Calculated properties

* Na4CuTeO6 (P2/c), neutral missing oxygen atom (VO): r²SCAN change of the net moment by a vacancy 0.00 μB